HSE predicts that the iron-tin pair (Fe(Ga)–Sn(Ga)) in wurtzite GaN (charge +1, spin 5/2, about Cs symmetry, nucleus: N with 2 Ga at 1.96 Å, 1 Fe at 1.99 Å and 1 Sn at 2.04 Å, 1.99 Å from the atom with the most spin) has a ¹⁴N principal hyperfine coupling constant (smallest in magnitude) of 4.24 MHz, an intermediate-magnitude principal value of the ¹⁴N hyperfine tensor of 4.44 MHz, a ¹⁴N hyperfine A-tensor eigenvalue with the largest absolute value of 7.24 MHz and a core polarisation term of the ¹⁴N isotropic HFCC of -1.26 MHz. HSE gives Mg on Si's site next to P on Si's site in β-Si3N4 (P63/m) (charge 0, spin 1/2, about C1 symmetry, nucleus: N with 1 P at 1.69 Å and 2 Si at 1.78 Å, 2.9 Å from the atom with the most spin) a ¹⁴N principal hyperfine coupling constant (smallest in magnitude) of 0.52 MHz, an intermediate-magnitude principal value of the ¹⁴N hyperfine tensor of 0.53 MHz, a ¹⁴N hyperfine A-tensor eigenvalue with the largest absolute value of 8.13 MHz and a core polarisation term of the ¹⁴N isotropic HFCC of -2.36 MHz. HSE gives the silicon-yttrium pair (Si(Al)–Y(Al)) in w-AlN (charge 0, spin 1/2, about C1 symmetry, nucleus: N with 1 Si at 1.82 Å and 3 Al at 1.90 to 1.93 Å, 1.82 Å from the atom with the most spin) a ¹⁴N principal hyperfine coupling constant (smallest in magnitude) of 32.0 MHz, an intermediate-magnitude principal value of the ¹⁴N hyperfine tensor of 32.2 MHz, a ¹⁴N hyperfine A-tensor eigenvalue with the largest absolute value of 37.1 MHz and a core polarisation term of the ¹⁴N isotropic HFCC of -0.88 MHz. HSE gives copper incorporated on the boron sublattice in cubic boron nitride (charge 0, spin 1, about C2v symmetry, nucleus: N with 4 B at 1.54 to 1.57 Å, 3.93 Å from the atom with the most spin, mean of 4 alike) a ¹⁴N principal hyperfine coupling constant (smallest in magnitude) of 1.07 MHz, an intermediate-magnitude principal value of the ¹⁴N hyperfine tensor of 1.08 MHz, a ¹⁴N hyperfine A-tensor eigenvalue with the largest absolute value of 2.56 MHz and a core polarisation term of the ¹⁴N isotropic HFCC of -0.40 MHz.